Calculated properties

According to r2SCAN + Landauer transport, the N-terminated rock-salt TaN(111) / C11b MoSi2(110) junction (listed from the bottom up, matched at 7:3 surface cells, strained by up to 2.6%, each crystal's close-packed rows turned from the last one's by 19°) (remark: this method missed its lab check on sharp joins of pure metals; an idealized interface; sensitive to the cell, as the crystal has few channels) has a RA of 24.1 fΩ m², an average reflection probability for electrons incident from the lower TaN of 97.9 %, an average reflection probability of electrons arriving from the overlying MoSi2 of 70.2 % and an area-normalized Landauer conductance of 0.03485 ×10¹⁵ S/m².

At the LAK + Landauer transport level, the (433) twin boundary in C11b WSi2 (remark: the same calculation in r2SCAN missed its lab check on pure metals' clean boundaries; sensitive to the cell, as the crystal has few channels) shows a RA of 15.7 fΩ m², an electron reflection coefficient R (mean) of 67.8 % and an area-normalized Landauer conductance of 0.04330 ×10¹⁵ S/m².

According to r2SCAN + Landauer transport, the fcc-Al(111)/bcc-Ta(110) (4 ML)/fcc-Al(111) junction (listed from the bottom up, matched at 6:5:6 surface cells, strained by up to 3.1%, each crystal's close-packed rows turned from the last one's by 19° then 19°, the two leads twinned) (remark: this method missed its lab check on sharp joins of pure metals; an idealized interface) has a RA of 1.80 fΩ m², an electron reflection coefficient R (mean) of 71.9 % and an area-normalized Landauer conductance of 0.3999 ×10¹⁵ S/m².

At the LAK + Landauer transport level, the (22-41)[1-100] symmetric tilt grain boundary of hcp Re (remark: the same calculation in r2SCAN missed its lab check; a lower structure may exist) shows a RA of 1.08 fΩ m², an electron reflection coefficient R (mean) of 52.7 % and an area-normalized Landauer conductance of 0.4889 ×10¹⁵ S/m².

At the LAK + Landauer transport level, the hcp Ru(0001) / C11b MoSi2(110) junction (listed from the bottom up, matched at 3:1 surface cells, strained by up to 1.9%, close-packed rows parallel) (remark: the same calculation in r2SCAN missed its lab check on sharp joins of pure metals; an idealized interface; sensitive to the cell, as the crystal has few channels) shows a RA of 17.0 fΩ m², an average reflection probability R for electrons incident from the lower Ru side of 97.4 %, an average reflection probability of electrons arriving from the overlying MoSi2 of 58.1 % and an area-normalized Landauer conductance of 0.04563 ×10¹⁵ S/m².

According to PBEsol + Landauer transport, the Rh-rich antiphase boundary on (1 1 1) with displacement vector 1/2[1 -1 1] in CsCl-type RhAl (remark: the same calculation in r2SCAN missed its lab check on pure metals' clean boundaries) has a RA of 1.45 fΩ m², an electron reflection coefficient R (mean) of 38.5 % and an area-normalized Landauer conductance of 0.2651 ×10¹⁵ S/m².

At the r2SCAN + Landauer transport level, the Σ11 (554)/(-1-18)[1-10] asymmetric tilt grain boundary in bcc W (remark: this method missed its lab check; may not be converged) shows a RA of 1.91 fΩ m², an average reflection probability R for electrons incident from the (554) grain of 61.3 %, an average reflection probability R for electrons incident from the (-1-18) grain of 63.0 % and an area-normalized Landauer conductance of 0.3257 ×10¹⁵ S/m².

According to r2SCAN + Landauer transport, the asymmetric 43.2° grain boundary (5 -8 4)/(-10 -2 1) (Σ35) in fcc Ir (remark: this method missed its lab check; a form of nearly equal energy has another resistance) has a RA of 0.639 fΩ m², an average reflection probability R for electrons incident from the (5 -8 4) grain of 55.5 %, an average reflection probability R for electrons incident from the (-10 -2 1) grain of 56.8 % and an area-normalized Landauer conductance of 0.8785 ×10¹⁵ S/m².

According to r2SCAN + Landauer transport, the Σ73 (830)[001] symmetric tilt grain boundary in fcc Rh (remark: this method missed its lab check; may not be converged) has a RA of 0.496 fΩ m², an electron reflection coefficient R (mean) of 53.9 % and an area-normalized Landauer conductance of 1.086 ×10¹⁵ S/m².

At the r2SCAN + Landauer transport level, the Σ35 (513)[11-2] symmetric tilt grain boundary in rock-salt TiN (remark: this method missed its lab check on pure metals' clean boundaries; may not be converged) shows a RA of 0.973 fΩ m², an electron reflection coefficient R (mean) of 55.0 % and an area-normalized Landauer conductance of 0.5649 ×10¹⁵ S/m².

At the LAK + Landauer transport level, the Al-terminated θ-CuAl2(110)/N/Al2-terminated θ-CuAl2(110) junction with 11.5 N atoms/nm² (listed from the bottom up, close-packed rows parallel) (remark: the same calculation in r2SCAN missed its lab check on sharp joins of pure metals; an idealized interface; may not be converged) shows a RA of 6.81 fΩ m², an electron reflection coefficient R (mean) of 85.7 % and an area-normalized Landauer conductance of 0.1258 ×10¹⁵ S/m².

According to LAK + Landauer transport, the (013) twin grain boundary in MnP-structured NiSi (remark: the same calculation in r2SCAN missed its lab check on pure metals' clean boundaries) has a RA of 1.27 fΩ m², an electron reflection coefficient R (mean) of 40.0 % and an area-normalized Landauer conductance of 0.3148 ×10¹⁵ S/m².

According to LAK + Landauer transport, the CsCl-type RuAl(110) / 4 atomic planes of Mo2N (fcc metal with ordered N in half of its octahedral holes)(001) / CsCl-type RuAl(110) junction (listed from the bottom up, matched at 7:5:7 surface cells, strained by up to 1.2%, each crystal's close-packed rows turned from the last one's by 9° then 9°) (remark: the same calculation in r2SCAN missed its lab check on sharp joins of pure metals; an idealized interface) has a RA of 4.04 fΩ m², an electron reflection coefficient R (mean) of 84.5 % and an area-normalized Landauer conductance of 0.2092 ×10¹⁵ S/m².

According to LAK + Landauer transport, the contact between the (110) face of body-centered cubic molybdenum and the (001) face of PtAl in the B20 structure (listed from the bottom up, matched at 20:6 surface cells, strained by up to 1%, each crystal's close-packed rows turned from the last one's by 6°) (remark: the same calculation in r2SCAN missed its lab check on sharp joins of pure metals; an idealized interface; sensitive to the cell, as the crystal has few channels) has a RA of 7.14 fΩ m², an average reflection probability R for electrons incident from the lower Mo side of 91.0 %, an average reflection probability of electrons arriving from the overlying PtAl of 49.1 % and an area-normalized Landauer conductance of 0.09807 ×10¹⁵ S/m².

According to r2SCAN + Landauer transport, the Σ33 (118)[1-10] symmetric tilt grain boundary in bcc Nb (remark: this method missed its lab check) has a RA of 0.600 fΩ m², an electron reflection coefficient R (mean) of 53.7 % and an area-normalized Landauer conductance of 0.8951 ×10¹⁵ S/m².

At the r2SCAN + Landauer transport level, the fcc Cu(111) / bcc W(110) junction (listed from the bottom up, matched at 9:7 surface cells, strained by up to 1.3%, each crystal's close-packed rows turned from the last one's by 7°) (remark: this method missed its lab check; an idealized interface) shows a RA of 3.02 fΩ m², an average reflection probability R for electrons incident from the lower Cu side of 78.1 %, an average probability that an electron coming from the upper W is reflected of 69.6 % and an area-normalized Landauer conductance of 0.2441 ×10¹⁵ S/m².